amorphous Al2O3 with 7.2×10¹⁴ OH/cm², reaction [C4H10N]* + MoO2Cl2 → Cl* + [C4H10N]MoO2Cl* at a full inhibitor layer of butylamine (bound by BuNH2 + OH* → C4H10N* + H2O; 3.6 per nm²), less one molecule per cell,, supercell area of 1.11 nm²
functional: optB88-vdW//r²SCAN+rVV10
remark: not checked against measurements; one patch of a glass that a learned potential made; other bonds change too; the slab has a lower form
reaction energy from the separated reactants to the adsorbed products: -1.77 eV
net reaction energy with reactants and products at infinite separation: 0.49 eV

α-quartz silicon dioxide (P3221), Cu_i–C_Si complex, charge +1, C2 symmetry, local vibrational mode: the 3rd highest of 4, in a phonon gap
functional: RPBE at r²SCAN's lattice
remark: its lab check passed, but had no case like this; the structure may be metastable in r2SCAN
harmonic frequency ω: 896 cm^-1

beta-Si3N4 (P63/m), Bi on Si's site, in its lowest form at each charge
functional: DFT-HSE06
remark: not checked against measurements
lowest diagonal component of the elastic dipole tensor in its principal axes, for charge state -1 and a Fermi level at the valence band edge (positive if it swells the crystal): 7.9 eV
intermediate principal value of the elastic dipole tensor (positive = expansive) for charge state -1, Fermi level at the VBM: 8.5 eV
largest principal value of the elastic dipole tensor in charge state -1 with the Fermi level at the VBM (positive for lattice expansion): 34.0 eV

reaction O2* → 2 O* on N-terminated ε-TaN(10-11)
functional: rev-vdW-DF2
remark: this method missed its lab check; probably too high; it probably has a faster way to split; no saddle, as the path falls straight to the products; a reactant or product has no intact minimum
highest energy on the proposed pathway, relative to the vapour-phase reactant: -4.91 eV